Computed values

According to GAM, TaMnCoAl (F-43m) has an E_form of -0.18 eV atom⁻¹.
At the rVV10 level, VPt2S6 (R-3) (spin-polarized, FM) shows a V/N of 19.0 Å^3/atom.
According to r²SCAN, Sc4Hf2TlIn (P4/mmm) (-0.75% isotropic strain within the (001) plane) has a lattice parameter a of 3.283 Å, a unit-cell parameter c of 33.87 Å, a crystal density of 7.789 g cm⁻³, a nearest-neighbor distance averaged over all atoms of 3.130 Å, a shortest Hf–neighbor distance in the first coordination shell of 3.161 Å and a longest Hf–neighbour distance in the first coordination sphere of 3.283 Å.
According to PET-OMAD-S (machine-learned potential), Mg2ZnHg9S6Te6 (Cm) has a B_0 of 46 GPa.
At the LAK level, Na2ScBiSe2S2 (P2/m) (+0.5% isotropic strain within the (001) plane) shows a computed electronic band gap of 2.07 eV.
At the GGA-PBEsol level, WAlS4 (C2/m) shows a spectral reflectance at 589 nm of 42.15 %, a n(589 nm) of 3.270, an extinction coefficient at 589 nm of 2.092, a n(193 nm) of 2.612 and an extinction coefficient at 193 nm of 2.071.
According to r2SCAN+D4, C8H6S2 (P21/c) (remark: doubtful) has a hole conductivity effective mass (directional harmonic mean) of 4.162 mₑ.
According to r²SCAN, Pd2Ni12CuAg (Cmmm) (remark: doubtful: two programs disagree under PBEsol) has an electronic density of states near the Fermi level (within about 0.4 eV) of 1.101 states/eV per atom.
At the r2SCAN+D3(BJ) level, Sb4Te3 (R-3m) (+1.2% [0001] uniaxial strain) shows a strain averaged over the two transverse directions of -0.260 %.
At the r2SCAN+SOC level, SrAgPb (P-62m) shows an electronic density of states near the Fermi level (within about 0.2 eV) of 0.429 states/eV per atom.
At the r²SCAN level, Fe3CoPdIr (P3m1) shows a V/N of 13.0 Å^3/atom.
At the vdW-DF-cx level, Mg4SSe3 (Amm2) shows a computed electronic band gap of 2.83 eV.
At the r²SCAN level, AlB2-type NbB2 (P6/mmm) shows a B_0 of 297 GPa.
At the r2SCAN+D3(BJ) level, beta-acetonitrile (C2H3N) (under an applied pressure of 6 GPa) shows an electron band mass of 0.87 mₑ.
At the sX-LDA level, CaIn2Sb (P4/mmm) (lattice parameters set to CaIn2Bi values) shows an electronic density of states near the Fermi level (within about 0.2 eV) of 0.416 states/eV per atom.
At the PBEsol+SOC level, BaMn2Sn2 (I4/mmm) shows an electronic density of states near the Fermi level (within about 0.2 eV) of 0.408 states/eV per atom, a maximum site-projected spin moment of 3.504 μ_B and a maximum absolute site-resolved orbital moment m_orb of 0.029 μ_B.